Calculated properties

At the HSE06 ΔSCF on r2SCAN geometries level, Sc on Hf's site next to a vacancy of O in monoclinic HfO2 (P21/c) (charge +1, on the O site with 3 Hf at 2.04 to 2.14 Å, atom: Hf with 6 O at 2.02 to 2.15 Å, 2.3 Å from the defect) (remark: such values missed their lab check, which had only other elements; the frozen core may make Hf's shifts 10 to 20% too large) shows a core-level Hf 4f binding-energy shift (relative to the perfect crystal) of 0.43 eV.